With r2SCAN+rVV10, we obtain for LiCuIn2Te4 [Pc] a formation energy from the elements of -0.5 eV per atom.